DFT results

monoclinic hafnium(IV) oxide (space group P2_1/c), interstitial hydrogen next to interstitial hydrogen | DFT (r2SCAN) | pair binding energy (positive means attraction) for (H_i–H_i) (q = +2) from H_i (q = +1) + H_i (q = +1): -0.15 eV | pair binding energy (positive means attraction) for (H_i–H_i) (q = 0) from H_i (q = -1) + H_i (q = +1): 1.09 eV | pair binding energy (positive means attraction) for (H_i–H_i) (q = -2) from H_i (q = -1) + H_i (q = -1): -0.09 eV
beta-gallium sesquioxide (space group C2/m), magnesium dopant on a gallium site next to a tin dopant on a gallium site | DFT (r2SCAN) | pair binding energy (positive means attraction) for (Mg_Ga–Sn_Ga) (q = +1) from Mg_Ga (q = 0) + Sn_Ga (q = +1): 0.17 eV | pair binding energy (positive means attraction) for (Mg_Ga–Sn_Ga) (q = 0) from Mg_Ga (q = -1) + Sn_Ga (q = +1): 0.47 eV
elemental silicon, substitutional antimony dopant next to interstitial fluorine | DFT (r2SCAN) | pair binding energy (positive means attraction) for (Sb_Si–F_i) (q = +2) from Sb_Si (q = +1) + F_i (q = +1): -0.45 eV | pair binding energy (positive means attraction) for (Sb_Si–F_i) (q = 0) from Sb_Si (q = +1) + F_i (q = -1): 0.74 eV
alpha-quartz SiO2 (space group P3221), N on O's site next to interstitial F | hybrid DFT (HSE06) (remark: N_O–F_i can rearrange into a lower defect; F_i can rearrange into a lower defect) | pair binding energy (positive means attraction) for (N_O–F_i) (q = +1) from N_O (q = +1) + F_i (q = 0): 3.07 eV | pair binding energy (positive means attraction) for (N_O–F_i) (q = 0) from N_O (q = 0) + F_i (q = 0): 2.70 eV | pair binding energy (positive means attraction) for (N_O–F_i) (q = -1) from N_O (q = 0) + F_i (q = -1): 0.23 eV | pair binding energy (positive means attraction) for (N_O–F_i) (q = -2) from N_O (q = -1) + F_i (q = -1): -1.10 eV
sapphire (aluminum(III) oxide), carbon dopant on an aluminum site next to a calcium dopant on an aluminum site | PBE0 (remark: C_Al–Ca_Al(-4) has rearranged away from the named sites; the host may rearrange around C_Al–Ca_Al(-4); C_Al–Ca_Al(-4) may not be converged; the host may rearrange around C_Al(-3)) | pair binding energy (positive means attraction) for (C_Al–Ca_Al) (q = -4) from C_Al (q = -3) + Ca_Al (q = -1): -0.90 eV
HfZrO4 (space group Pc), Al on Hf's site next to W on Hf's site, an ordered alloy | PBE0 (remark: some electrons of Al_Hf–W_Hf(-5) may be the host's own; Al_Hf–W_Hf(-5) may not be converged; some electrons of W_Hf(-4) may be the host's own) | pair binding energy (positive means attraction) for (Al_Hf–W_Hf) (q = -5) from Al_Hf (q = -1) + W_Hf (q = -4): -0.09 eV
monoclinic zirconium(IV) oxide, calcium dopant on a zirconium site next to interstitial fluorine | DFT (r2SCAN) (remark: Ca_Zr–F_i can rearrange into a lower defect; F_i can rearrange into a lower defect) | pair binding energy (positive means attraction) for (Ca_Zr–F_i) (q = -3) from Ca_Zr (q = -2) + F_i (q = -1): 0.12 eV
4H-carborundum, germanium dopant on a silicon site next to a missing carbon atom | hybrid DFT (HSE06) | pair binding energy (positive means attraction) for Fermi energy at the valence band edge: 0.49 eV | pair binding energy (positive means attraction) for Fermi energy at mid-gap: 0.49 eV | pair binding energy (positive means attraction) for Fermi energy at the conduction band edge: 0.62 eV | pair binding energy (positive means attraction) for neutral pair from neutral constituents: 0.55 eV
indium gallium zinc oxide (space group P2/m), tin dopant on a gallium site next to a tungsten dopant on an indium site, an ordered alloy | DFT (r2SCAN) (remark: Sn_Ga–W_In(+4) can rearrange into a lower defect; Sn_Ga–W_In(+4) may not be converged; W_In(+3) may not be converged) | pair binding energy (positive means attraction) for (Sn_Ga–W_In) (q = +4) from Sn_Ga (q = +1) + W_In (q = +3): -0.76 eV